With rev-vdW-DF2, we obtain for solid Au(C9H18N2)(hmds) (C9H18N2 has SMILES CC(C)N1[C-]=[N+](C(C)C)CC1) (molecular crystal, space group C2/c, Z = 2 in the primitive cell) an average length of the Au–C bonds of 1.995 Å, an average length of the Au–N bonds of 2.044 Å, a shortest intermolecular hydrogen–hydrogen contact distance of 2.23 Å, a shortest non-bonded C...H distance between molecules of 2.95 Å, a shortest non-bonded N...H distance between molecules of 2.84 Å and a shortest non-bonded Au...C distance between molecules of 3.89 Å.